First-principles data

Fe5Ni3 (P4/mmm) by r2SCAN meta-GGA => max. atomic moment 2.95 Bohr magnetons, volume magnetization μ0M 2.09 T, absolute DOS spin polarization at EF 65 %, energy by which FM order is favored over the best competing order 81 meV per magnetic atom [experimental value: Fe0.625Ni0.375 (alloy): saturation moment per atom 1.914 μB (2 K, mean moment, mainly fcc)]
Mg5Se4S (Cmc21), (010) surface by r2SCAN meta-GGA => surface formation energy 0.52 J m-2
ordered GeTe0.2Se0.8 (R3m, No. 160), neutral vacant Ge site (VGe), Ge-rich by r2SCAN+rVV10 => defect formation energy -0.36 eV
Sr1 Zn11 (I41/amd, No. 141) by r2SCAN meta-GGA => formation energy -0.21 eV/atom